DFT results

Q: What does LAK on r2SCAN geometries give for an In atom (neighbours O at 2.15, 2.26, 2.30 and 2.31 Å; nearest metal Zn at 3.13 Å; 3.27 Å from the defect) with the most spin in its sphere at an O vacancy holding one H (charge 0; as H on metal; the missing O was bonded to 2 In and 1 Ga; nearest metals Ga at 1.7 Å, In at 2.3 Å, In at 3.3 Å, Ga at 3.5 Å and Zn at 3.7 Å) in a-InGaZnO4 model prepared by cooling at 270 K/ps (remark: not checked against measurements; a learned potential made the glass; the isotropic part lacks core polarization; this form is never the stable one in HSE06)?
A: The A_iso(¹¹⁵In) is 7379 MHz, the A_min(¹¹⁵In) (hyperfine principal value of smallest magnitude) is 7286 MHz, the principal hyperfine parameter Aii of ¹¹⁵In (second largest in magnitude) is 7297 MHz and the ¹¹⁵In hyperfine coupling tensor principal component (largest in magnitude) is 7555 MHz.